Simulation summary

Calculations on Cu₂BiInSe₄ (#121) with vdW-DF3-opt2 yield a formation energy of -0.25 eV atom⁻¹.